Calculated properties

Au2Cu (I4/mmm), Ga substituting for Au, 1 in 18 by PET-MAD-S 1.6 (machine-learned potential) (remark: doubtful: it relaxed to a cell whose proportions differ from the given one's by over 8%) => substitution energy -0.12 eV
Ti4SiN3 (P6_3/mmc), Si-site Sn (Sn(Si)), x_Sn = 16.7% by r2SCAN => lattice parameter along the a axis 3.003 angstrom, c 22.72 angstrom, average distance from the impurity site to the 12 nearest atoms 2.891 angstrom, relative change in volume per atom 1.425 %
La2YLuO6 (R3) by DSH => calculated bandgap 6.55 eV
Ti6PtSn (Pm-3), Pt-site Au (Au(Pt)), 1 out of 4 by r²SCAN+SOC => electronic density of states near the Fermi level (within about 0.4 eV) 1.045 states/eV per atom
RhPtNiAl3 (P4mm) by r2SCAN => ΔHf -0.94 eV per atom
NbRh8 (I4/mmm), (001) slab, film thickness 5.7 Å by HSE12s => calculated bandgap 0.00 eV
Mg2RuGa (P63/mmc), (10-10) surface, 14.9 Å film by r2SCAN => calculated bandgap 0.00 eV
HfTiGe (Fmmm) by PET-OMat-S (machine-learned potential) => V/N 17.7 Å³/atom
Hf3ZrPd2 (P4mm), neutral Zr-on-Hf antisite (Zr(Hf)) (next to 9 Hf and 5 Pd), 24-atom simulation cell by PBEsol => electronic density of states near the Fermi level (within about 0.4 eV) 0.667 states/eV per atom
Zr5C3N2 (C2/m), Zr-site Ti (Ti(Zr)) (site 3 of 3), 1 out of 15 by r2SCAN => substitution energy 0.55 eV
Ba3SrSn2O8 (Cm) by SevenNet-l3i5 (machine-learned potential) => V/N 16.7 Å³/atom
Mn3Co8Si5 (Pm-3m), Mn-site Re (Re(Mn)), 1 out of 6 by r2SCAN => electronic density of states near the Fermi level (within about 0.4 eV) 0.229 states/eV per atom, spin polarisation in the vicinity of the Fermi level 94.54 %, net μ_spin per cell 34 μ_B, largest single-site spin moment (m_max) 3.385 μ_B
Ba3NiO4 (R-3c), O-site H (H(O)) (next to 1 Ni), 1 out of 16 by HSE06 => lattice parameter along the a axis 7.825 angstrom, c 16.65 angstrom, average distance from the impurity site to its closest neighbour 1.608 angstrom, relative change in volume per atom 0.061 %
V3Te2 (I4/mmm), 2D slab, number of layers: 2 by rVV10 => WF 4.02 eV
Li2WF6 (P-31m), neutral Li monovacancy (V(Li)), 27-atom simulation cell by PBEsol (remark: doubtful: the average over energy may be far from the value at the Fermi level itself, and can even change the other way) => electronic density of states near the Fermi level (within about 0.4 eV) 0.931 states/eV per atom
Bi2CuO4 (P4/ncc) by WC (remark: not the ground state; doubtful: it includes the strain energy of another functional's geometry) => ΔHf -1.01 eV per atom
orthorhombic KNbO3, Nb-site Se (Se(Nb)), 1 out of 6 by HSE06 (remark: doubtful: a hybrid seldom loses a moment, so this one has probably kept a false state from its start) => calculated maximum bandgap in the neighbourhood of the Fermi energy 2.840 eV, calculated HOMO-LUMO gap 0.000 eV, net μ_spin per cell 0.000 μ_B, largest single-site spin moment (m_max) 0.000 μ_B
ZrMo2SiC4 (P3m1), (11-20) slab, film thickness 6.8 Å by HSE06 (remark: doubtful) => calculated bandgap 0.25 eV
Ba2Ir2BGe2 (C2/m), (010) slab, film thickness 8.6 Å by r2SCAN => WF 3.52 eV
UPS (P4/nmm), neutral O interstitial (O(i)), 24-atom simulation cell by LDA => electronic density of states near the Fermi level (within about 0.4 eV) 1.666 states/eV per atom, spin polarisation in the vicinity of the Fermi level 54.31 %, net μ_spin per cell 15.05 μ_B, largest single-site spin moment (m_max) 1.734 μ_B
Cu2P (P4/nmm), (100) slab, film thickness 10.9 Å by vdW-DF-C09 => WF 5.11 eV
Ba2OHI (C2/m), (100) slab, film thickness 18.2 Å by HSE06 => electron affinity (EA) 1.28 eV
scheelite-type CaSeO4, neutral Ca monovacancy (V(Ca)), 24-atom simulation cell by r2SCAN => calculated maximum bandgap in the neighbourhood of the Fermi energy 3.913 eV, calculated HOMO-LUMO gap 0.049 eV
Cs2CaZn2Se3S (Cm) by vdW-DF-C09 => V/N 27.1 Å³/atom
FrNa2AsS4 (I-42m) by PBEsol => average electron effective mass 0.85 m₀
La4Pt (I4/m), neutral La self-interstitial (La(i)), 25-atom supercell, Pt-rich conditions by r²SCAN+SOC (remark: doubtful: it includes the strain energy of another functional's geometry) => defect formation enthalpy ΔHf 0.81 eV
CoCu7Pd (Imm2) by EAM (force field) => isotropic aggregate VS 2.087 km/s, Debye temperature from elastic constants 304.3 K
NiFe (R3m) by r²SCAN+rVV10 => electronic density of states near the Fermi level (within about 0.4 eV) 0.849 states/eV per atom, spin polarisation in the vicinity of the Fermi level -67.96 %, largest single-site spin moment (m_max) 2.910 μ_B [measured: Fe0.5Ni0.5 (alloy, Fm-3m): ordered moment = 2.6 μB (for Fe, neutron diffraction and magnetometry)]
CaIrPtSi2 (P4/nmm), neutral Si self-interstitial (Si(i)), 30-atom cell, μi = μi(pure element) by BLYP (remark: doubtful: it includes the strain energy of another functional's geometry) => defect formation enthalpy ΔHf 4.09 eV
K2Li4AsSb (Pmm2) by r2SCAN => lattice parameter along the a axis 4.606 angstrom, unit-cell edge length b 6.882 angstrom, c 6.424 angstrom
In7GaSe8 (Cm), sheet, 2 layers by r²SCAN+D3(BJ)-ATM => cleavage energy 0.23 J/m²
Rh3NiAl4 (P4/mmm), Rh-site Co (Co(Rh)) (14-fold site), 1 out of 12 by PBEsol => substitution energy 1.07 eV